DFT results

β-Ga2Se3 (010) surface, 17.5 Å thin film by GGA-PBE → conduction band minimum below the vacuum level 4.03 eV
TiBrCl (space group P4/nmm), (100) surface, 9.2 Å film by GGA-PBEsol → conduction band minimum below the vacuum level 3.49 eV
ordered In0.5Ga0.5S (space group P63mc, No. 186), two-dimensional structure, 1 layer thick by HSE06@PBE (remark: doubtful) → conduction band minimum below the vacuum level 3.88 eV
ordered In0.5Ga0.5S0.5Se0.5 (space group P3m1, No. 156), two-dimensional structure, 2L by HSE06@PBE (remark: doubtful) → conduction band minimum below the vacuum level 4.41 eV
CdHgTe2 (space group R3m), (11-20) surface, 4.7 Å film by HSE → conduction band minimum below the vacuum level 3.46 eV
GaIn2NAs2 (100) surface (space group I-4m2, No. 119), 4.0 Å thin film by GGA-PBE → conduction band minimum below the vacuum level 4.33 eV
Be3ZnO4 (110) surface (space group Amm2, No. 38), 5.1 Å thin film by GGA-PBEsol → conduction band minimum below the vacuum level 3.46 eV
ZnSiN2 (11-20) surface (space group R3m, No. 160), 7.6 Å thin film by HSE06@PBE → conduction band minimum below the vacuum level 3.90 eV
2H delafossite CuGaO2 (11-20) surface, 7.4 Å thin film by PBE+D3(BJ) → conduction band minimum below the vacuum level 4.08 eV
rh-In2O3 (0001) surface, 9.7 Å thin film by GGA-PBE → conduction band minimum below the vacuum level 5.01 eV [lab value: In2O3 (Ia-3): electron affinity = 4.5 eV]
wulfenite (PbMoO4) (space group I41/a, No. 88), (001) facet, 12.0 Å thin film by GGA-PBE → conduction band minimum below the vacuum level 4.44 eV
Ti2CO2 (100) surface (space group I-4m2, No. 119), 9.8 Å thin film by GGA-PBE → conduction band minimum below the vacuum level 4.14 eV
KBiS2 (11-20) surface (space group R-3m, No. 166), 8.2 Å thin film by r2SCAN+rVV10 → conduction band minimum below the vacuum level 2.29 eV
BaZnOS (100) surface (space group Cmcm, No. 63), 3.9 Å thin film by HSEsol → conduction band minimum below the vacuum level 1.87 eV
ordered CdSe0.5Te0.5 (11-20) surface (space group P3m1, No. 156), 4.5 Å thin film by GGA-PBE → conduction band minimum below the vacuum level 3.56 eV
ordered PbS0.5Se0.5 (100) surface (space group Pmmn, No. 59), 8.6 Å thin film by HSE06@PBE → conduction band minimum below the vacuum level 3.27 eV
chalcopyrite CuInSe2 (110) surface (space group I-42d, No. 122), 8.2 Å thin film by LDA → conduction band minimum below the vacuum level 4.67 eV [lab value: CuInSe2 (I-42d): electron affinity = 4.58 eV]
GaAl2P3 (010) surface (space group Imm2, No. 44), 11.6 Å thin film by HSE06@PBE → conduction band minimum below the vacuum level 4.08 eV
ordered Si0.5Ge0.5 (001) surface (space group C2/c, No. 15), 11.1 Å thick hydrogen-passivated film by GGA-PBEsol → conduction band minimum below the vacuum level 3.74 eV
WMoS2Se2 (space group Cm), sheet, 2 layers by LDA (remark: doubtful) → conduction band minimum below the vacuum level 4.36 eV
SnSeS, sheet by LDA → conduction band minimum below the vacuum level 5.53 eV
ordered GeSe0.75Te0.25, two-dimensional structure by HSE → conduction band minimum below the vacuum level 3.19 eV
ordered In0.25Ga0.25Al0.5P (010) surface (space group Cm, No. 8), 5.9 Å thin film by GGA-PBEsol → conduction band minimum below the vacuum level 5.04 eV
LaYO3 (space group C2/m), (010) surface, 7.6 Å film by GGA-PBE → conduction band minimum below the vacuum level 1.30 eV
HfGeO4 (space group Cmmm), (100) surface, 12.9 Å film by GGA-PBEsol → conduction band minimum below the vacuum level 6.63 eV
CaF2, (010) film, about 8 Å thick, with H for the outermost F by GGA-PBE → conduction band minimum below the vacuum level 2.18 eV
WTeS (space group C2/m, No. 12), two-dimensional structure, 2L by RPBE → conduction band minimum below the vacuum level 3.43 eV
GaPO4 (100) surface (space group I-4, No. 82), 4.9 Å thin film by WC → conduction band minimum below the vacuum level 5.16 eV
Al2SeS, sheet by r²SCAN → conduction band minimum below the vacuum level 3.90 eV
AsN (space group Cmc21), sheet, 2 layers by rev-vdW-DF2 → conduction band minimum below the vacuum level 3.58 eV
SnGeS2Se2 (space group Pm), sheet, 3 layers by PBE+D3(BJ) (remark: doubtful) → conduction band minimum below the vacuum level 5.40 eV
rhombohedral BiAlO3 (11-20) surface (space group R3c, No. 161), 8.0 Å thin film by HSE06@PBE → conduction band minimum below the vacuum level 3.32 eV